Calculated properties

r²SCAN predicts that an In atom (bonded to 4 O; to 5 O without the defect; 2.59 Å from the defect) at an O vacancy holding two H (charge +2; as one H on metal and a hydroxyl; the missing O was bonded to 2 In, 1 Ga and 1 Zn; nearest metals Zn at 2.0 Å, Ga at 2.1 Å, In at 2.6 Å, In at 2.7 Å and Ga at 3.3 Å) in InGaZnO4 in a low-density amorphous state at 4.75 g/cm³ (remark: not checked against measurements; a learned potential made the glass; without the cell's charged background, about 0.2 eV higher per unit of positive charge; with the core hole its sign may differ) has an initial-state In 1s binding-energy shift (relative to its element's mean in the defect-free film) of 0.83 eV and an initial-state In 1s binding-energy shift (relative to the same atom without the defect) of 0.84 eV. r²SCAN gives an In atom (bonded to 6 O; 2.42 Å from the defect) at interstitial H (charge +1; as a hydroxyl; nearest metals In at 2.4 Å, In at 2.5 Å, In at 2.6 Å, Ga at 3.1 Å and In at 3.1 Å) in amorphous indium gallium zinc oxide with an atomic ratio of In:Ga:Zn = 3:1:1 (remark: not checked against measurements; a learned potential made the glass; without the cell's charged background, about 0.2 eV higher per unit of positive charge; with the core hole its sign may differ) an initial-state In 1s binding-energy shift (relative to its element's mean in the defect-free film) of -0.12 eV and an initial-state In 1s binding-energy shift (relative to the same atom without the defect) of 0.29 eV. r²SCAN gives an In atom (bonded to 5 O; 2.53 Å from the defect) at an O vacancy holding one H (charge +1; as H on metal; the missing O was bonded to 3 In and 1 Zn; nearest metals Zn at 1.8 Å, In at 2.1 Å, In at 2.5 Å, In at 2.6 Å and Zn at 3.6 Å) in amorphous indium gallium zinc oxide with an atomic ratio of In:Ga:Zn = 3:1:2 (remark: not checked against measurements; a learned potential made the glass; without the cell's charged background, about 0.2 eV higher per unit of positive charge; with the core hole its sign may differ) an initial-state In 1s binding-energy shift (relative to its element's mean in the defect-free film) of 0.06 eV and an initial-state In 1s binding-energy shift (relative to the same atom without the defect) of 0.25 eV. r²SCAN gives an In atom (bonded to 6 O; 2.35 Å from the defect) at an O vacancy (charge +2; the missing O was bonded to 4 In; nearest metals In at 2.0 Å, In at 2.4 Å, In at 2.5 Å, In at 2.7 Å and In at 3.2 Å) in glassy In2O3 (remark: not checked against measurements; a learned potential made the glass; includes a lasting rearrangement of the glass; without the cell's charged background, about 0.2 eV higher per unit of positive charge; with the core hole its sign may differ) an initial-state In 1s binding-energy shift (relative to its element's mean in the defect-free film) of 0.17 eV and an initial-state In 1s binding-energy shift (relative to the same atom without the defect) of -0.06 eV. r²SCAN predicts that an In atom (bonded to 6 O; to 7 O without the defect; 2.64 Å from the defect) at an O vacancy (charge 0; the missing O was bonded to 4 In; nearest metals In at 1.9 Å, In at 2.1 Å, In at 2.2 Å, In at 2.6 Å and In at 3.6 Å) in a-In-Ga-O (cation ratio In:Ga = 2:1) (remark: not checked against measurements; a learned potential made the glass; it may ionize in a larger cell; with the core hole its sign may differ) has an initial-state In 1s binding-energy shift (relative to its element's mean in the defect-free film) of 0.17 eV and an initial-state In 1s binding-energy shift (relative to the same atom without the defect) of -0.04 eV. r²SCAN predicts that an In atom (bonded to 5 O; to 6 O without the defect; 2.61 Å from the defect) at an O vacancy holding two H (charge 0; as two H on metals; the missing O was bonded to 3 In and 1 Zn; nearest metals In at 1.9 Å, In at 2.5 Å, In at 2.5 Å, Zn at 2.6 Å and In at 3.6 Å) in amorphous indium gallium zinc oxide with an atomic ratio of In:Ga:Zn = 5:1:3 (remark: not checked against measurements; a learned potential made the glass; with the core hole its sign may differ) has an initial-state In 1s binding-energy shift (relative to its element's mean in the defect-free film) of -0.20 eV and an initial-state In 1s binding-energy shift (relative to the same atom without the defect) of 0.03 eV. r²SCAN gives an In atom (bonded to 4 O and 1 H; to 5 O without the defect; 1.95 Å from the defect) at interstitial H (charge -1; as H on metal; nearest metals In at 1.9 Å, In at 1.9 Å, In at 2.4 Å, Zn at 2.7 Å and In at 3.0 Å) in amorphous In-Ga-Zn oxide (In:Ga:Zn = 10:1:1) (remark: not checked against measurements; a learned potential made the glass; usually not the lowest form at this charge; without the cell's charged background, about 0.2 eV higher per unit of positive charge; with the core hole its sign may differ) an initial-state In 1s binding-energy shift (relative to its element's mean in the defect-free film) of 0.40 eV and an initial-state In 1s binding-energy shift (relative to the same atom without the defect) of 0.38 eV. r²SCAN gives an In atom (with a share of the trapped electrons; neighbours O at 2.16, 2.17, 2.26 and 2.27 Å; nearest metal In at 2.79 Å; 3.98 Å from the defect) at interstitial H (charge -1; as a hydroxyl; nearest metals Zn at 2.4 Å, Zn at 2.5 Å, In at 2.8 Å, In at 2.9 Å and In at 2.9 Å) in amorphous indium gallium zinc oxide with an atomic ratio of In:Ga:Zn = 2:2:1 (remark: not checked against measurements; a learned potential made the glass; metals trap two of the electrons, and in HSE06 such forms are almost never as stable as charge +1; includes a lasting rearrangement of the glass; without the cell's charged background, about 0.2 eV higher per unit of positive charge; with the core hole its sign may differ) an initial-state In 1s binding-energy shift (relative to its element's mean in the defect-free film) of 0.12 eV and an initial-state In 1s binding-energy shift (relative to the same atom without the defect) of -0.20 eV. r²SCAN predicts that an In atom (bonded to 5 O; 3.88 Å from the defect) at interstitial H (charge -1; as a hydroxyl; nearest metals Zn at 2.5 Å, In at 2.5 Å, In at 2.5 Å, In at 2.7 Å and Zn at 2.9 Å) in amorphous In-Ga-Zn oxide (In:Ga:Zn = 4:2:3) (remark: not checked against measurements; a learned potential made the glass; it may ionize in a larger cell; metals trap two of the electrons, and in HSE06 such forms are almost never as stable as charge +1; without the cell's charged background, about 0.2 eV higher per unit of positive charge; with the core hole its sign may differ) has an initial-state In 1s binding-energy shift (relative to its element's mean in the defect-free film) of 0.09 eV and an initial-state In 1s binding-energy shift (relative to the same atom without the defect) of -0.31 eV. r²SCAN gives an In atom (neighbours O at 2.05, 2.06, 2.08 and 2.11 Å; nearest metal Zn at 3.10 Å; 3.49 Å from the defect) at interstitial H (charge +1; as a hydroxyl; nearest metals Zn at 2.5 Å, In at 2.7 Å, Zn at 2.8 Å, Ga at 3.0 Å and Zn at 3.0 Å) in amorphous indium gallium zinc oxide with an atomic ratio of In:Ga:Zn = 1:3:2 (remark: not checked against measurements; a learned potential made the glass; without the cell's charged background, about 0.2 eV higher per unit of positive charge; with the core hole its sign may differ) an initial-state In 1s binding-energy shift (relative to its element's mean in the defect-free film) of 0.03 eV and an initial-state In 1s binding-energy shift (relative to the same atom without the defect) of 0.60 eV. r²SCAN predicts that an In atom (bonded to 6 O; 3.02 Å from the defect) at an O vacancy holding two H (charge +2; as one H on metal and a hydroxyl; the missing O was bonded to 1 Ga and 3 Zn; nearest metals Zn at 1.8 Å, Zn at 1.9 Å, Zn at 2.1 Å, Ga at 2.4 Å and In at 3.4 Å) in amorphous indium gallium zinc oxide with an atomic ratio of In:Ga:Zn = 1:2:1 (remark: not checked against measurements; a learned potential made the glass; without the cell's charged background, about 0.2 eV higher per unit of positive charge; with the core hole its sign may differ) has an initial-state In 1s binding-energy shift (relative to its element's mean in the defect-free film) of -0.04 eV and an initial-state In 1s binding-energy shift (relative to the same atom without the defect) of 0.47 eV. r²SCAN predicts that an In atom (bonded to 5 O; 3.91 Å from the defect) at an O vacancy holding one H (charge +1; as H on metal; the missing O was bonded to 4 In; nearest metals In at 2.1 Å, In at 2.2 Å, In at 2.2 Å, In at 2.4 Å and Zn at 3.5 Å) in a-In-Zn-O (cation ratio In:Zn = 1:1) (remark: not checked against measurements; a learned potential made the glass; without the cell's charged background, about 0.2 eV higher per unit of positive charge; with the core hole its sign may differ) has an initial-state In 1s binding-energy shift (relative to its element's mean in the defect-free film) of 0.07 eV and an initial-state In 1s binding-energy shift (relative to the same atom without the defect) of 0.00 eV. r²SCAN gives an In atom (bonded to 4 O and 1 H; to 4 O without the defect; 1.86 Å from the defect) at interstitial H (charge -1; as H on metal; nearest metals Zn at 1.6 Å, In at 1.9 Å, Zn at 2.7 Å, Zn at 2.8 Å and Zn at 2.8 Å) in a-In-Zn-O (cation ratio In:Zn = 1:2) (remark: not checked against measurements; a learned potential made the glass; the structure isn't a minimum in HSE06; usually not the lowest form at this charge; without the cell's charged background, about 0.2 eV higher per unit of positive charge; with the core hole its sign may differ) an initial-state In 1s binding-energy shift (relative to its element's mean in the defect-free film) of 0.47 eV and an initial-state In 1s binding-energy shift (relative to the same atom without the defect) of 0.28 eV. r²SCAN predicts that an In atom (bonded to 6 O; 3.91 Å from the defect) at an O vacancy (charge +2; the missing O was bonded to 1 In and 4 Zn; nearest metals Zn at 2.0 Å, Zn at 2.0 Å, In at 2.3 Å, Zn at 2.8 Å and Zn at 2.9 Å) in amorphous In-Zn oxide (In:Zn = 1:3) (remark: not checked against measurements; a learned potential made the glass; without the cell's charged background, about 0.2 eV higher per unit of positive charge; with the core hole its sign may differ) has an initial-state In 1s binding-energy shift (relative to its element's mean in the defect-free film) of -0.04 eV and an initial-state In 1s binding-energy shift (relative to the same atom without the defect) of 0.03 eV. r²SCAN predicts that an In atom (with a share of the trapped electrons; neighbours O at 2.06, 2.20, 2.32, 2.38 and 2.46 Å; nearest metal In at 2.96 Å; 2.99 Å from the defect) at interstitial H (charge -1; as a hydroxyl; nearest metals In at 2.4 Å, In at 2.5 Å, Ga at 2.8 Å, In at 2.9 Å and In at 3.0 Å) in a-In-Ga-O (cation ratio In:Ga = 1:1) (remark: not checked against measurements; a learned potential made the glass; it may ionize in a larger cell; metals trap two of the electrons, and in HSE06 such forms are almost never as stable as charge +1; includes a lasting rearrangement of the glass; without the cell's charged background, about 0.2 eV higher per unit of positive charge; with the core hole its sign may differ) has an initial-state In 1s binding-energy shift (relative to its element's mean in the defect-free film) of -0.06 eV and an initial-state In 1s binding-energy shift (relative to the same atom without the defect) of 0.30 eV. r²SCAN gives an In atom (bonded to 5 O; to 6 O without the defect; 1.94 Å from the defect) at an O vacancy (charge 0; the missing O was bonded to 3 In and 1 Zn; nearest metals In at 1.9 Å, In at 2.0 Å, In at 2.4 Å, Zn at 2.7 Å and Ga at 3.6 Å) in amorphous In-Ga-Zn oxide (In:Ga:Zn = 4:1:1) (remark: not checked against measurements; a learned potential made the glass; it may ionize in a larger cell; with the core hole its sign may differ) an initial-state In 1s binding-energy shift (relative to its element's mean in the defect-free film) of -0.11 eV and an initial-state In 1s binding-energy shift (relative to the same atom without the defect) of 0.55 eV.